Computed values

bare (0001)-oriented cobalt surface, C atom (bonded to 3 F and C) of intact adsorbed CF3COOH, θ = 1.19 nm⁻²
functional: r²SCAN on r²SCAN+rVV10 geometries
ground-state Bader charge of C: 1.85 e
final-state Bader charge of C, including the core-hole charge: 0.84 e
core-hole-induced increase in the adsorbate's Bader electron count (overestimates CT): 0.61

4H-SiC, As–Cl complex ($\mathrm{As_{Si}}$–$\mathrm{Cl_{C}}$), 4H polytype, charge state +2, Si site: 4 C neighbours at 1.89–1.90 Å, C site: 4 Si neighbours at 1.89 Å
functional: DFT-r2SCAN
mean Bader charge on 3 C atoms at 4.1 Å from the defect centre: -2.71 e
Bader partial charge q on one carbon atom lying 4.3 Å from the defect center: -2.74 e

hydroxylated (0001)-oriented α-Al$_{2}$O$_{3}$ slab with 5.1 singly coordinated and 5.1 bridging OH groups per nm², C atom (bonded to H, N and C; one of 2 alike) of intact adsorbed pyridine, θ = 0.73 nm⁻²
functional: r²SCAN on r²SCAN+rVV10 geometries
remark: a bond of the surface opens
ground-state Bader charge of C: 0.44 e
final-state Bader charge of C, including the core-hole charge: -0.70 e
core-hole-induced increase in the adsorbate's Bader electron count (overestimates CT): 0.13

hydroxyl-covered wurtzite-type ZnO(0001) bearing 5.6 bridge-bonded OH groups per square nanometer, C atom (in C9H21O3Ti; bonded to H, O and 2 C; C-O 1.43 Å, C-C 1.52 Å) of the adsorbed product of the step O-H* + Ti(OiPr)4 → O-Ti(OiPr)3* + iPrOH, θ = 0.92 nm⁻²
functional: r²SCAN on r²SCAN+rVV10 geometries
remark: the slab has an unscreened polarization field; the product may have lower forms
ground-state Bader charge of C: 0.57 e
final-state Bader charge of C, including the core-hole charge: -0.54 e
core-hole-induced increase in the adsorbate's Bader electron count (overestimates CT): 0.16

bare (100)-oriented copper surface, C atom (bonded to 3 H and N; one of 2 alike) of intact adsorbed SiMe3(NMe2), θ = 0.99 nm⁻²
functional: r²SCAN on r²SCAN+rVV10 geometries
ground-state Bader charge of C: 0.24 e
final-state Bader charge of C, including the core-hole charge: -0.82 e
core-hole-induced increase in the adsorbate's Bader electron count (overestimates CT): 0.38

bare (111)-oriented iridium surface, C atom (in C3NiO3; bonded to O and Ni, and to Ir of the surface; one of 2 alike) of the adsorbed product of the step Ni(CO)4 → Ni(CO)3* + CO*, θ = 0.98 nm⁻²
functional: r²SCAN on r²SCAN+rVV10 geometries
remark: the product may have lower forms
ground-state Bader charge of C: 0.88 e
final-state Bader charge of C, including the core-hole charge: 0.17 e
core-hole-induced increase in the adsorbate's Bader electron count (overestimates CT): 1.07

bare W(110), C atom (bonded to H and 2 C, and to W of the surface; one of 2 alike) of intact adsorbed Pt(MeCp)Me3, coverage 0.88 per nm²
functional: r²SCAN on r²SCAN+rVV10 geometries
remark: partly dissociated, with a bond stretched by over 18%; at best metastable, as a reacted form is lower
ground-state Bader charge of C: -0.28 e
final-state Bader charge of C, including the core-hole charge: -1.18 e
core-hole-induced increase in the adsorbate's Bader electron count (overestimates CT): 0.87
range of initial-state C 1s core-level shifts among like atoms (max − min): 0.14 eV

OH/NH-terminated β-Si$_{3}$N$_{4}$(0001) with 6.0 OH nm⁻² and 6.0 NH nm⁻², C atom (in C12H33N4Zr; bonded to 3 H and C; C-C 1.53 Å; one of 3 alike) of reacted Zr(NEtMe)4 (turned into C12H33N4Zr (with H from the slab, on O)), θ = 0.67 nm⁻²
functional: r²SCAN on r²SCAN+rVV10 geometries
remark: the surface is metastable, as it has a lower form; other products may be lower
ground-state Bader charge of C: 0.07 e
final-state Bader charge of C, including the core-hole charge: -1.06 e
core-hole-induced increase in the adsorbate's Bader electron count (overestimates CT): 0.08
range of initial-state C 1s core-level shifts among like atoms (max − min): 0.08 eV